Calculated properties

MACE-MPA-0 (machine-learned potential) gives Sn6Pb5Si5 (P3m1) (remark: without LO-TO splitting) a highest optical phonon frequency at Γ of 350 1/cm.